{"compound": "SrBeSbH", "space_group": "P3m1", "system": "As substituting for Sb, 1 in 9", "method": "DFT-r2SCAN", "lattice constant a [Å]": 4.213, "lattice constant c [Å]": 4.910, "mean distance from the doped site to its 3 nearest neighbours [Å]": 2.375, "change in volume per atom [%]": -1.591}
{"compound": "tetragonal HfZrSn2S8", "space_group": "I-4m2", "method": "DFT-HSE06", "lattice constant a [Å]": 8.383, "lattice constant c [Å]": 8.041, "density [g/cm³]": 4.488, "mean distance to the nearest neighbour [Å]": 2.424, "shortest distance between two atoms [Å]": 2.382}
{"compound": "tetragonal Ba2TiRuO6", "space_group": "I4/mmm", "method": "DFT-r2SCAN", "lattice constant a [Å]": 5.652, "lattice constant c [Å]": 7.994}
{"compound": "monoclinic Ti5Nb3CN7", "space_group": "Cm", "system": "Zr dopant on a Ti site (site 3 of 4), 1 in 10", "method": "DFT-r2SCAN", "lattice constant a [Å]": 6.117, "lattice constant b [Å]": 8.686, "lattice constant c [Å]": 6.158, "mean distance from the doped site to its 6 nearest neighbours [Å]": 2.222, "change in volume per atom [%]": 1.698}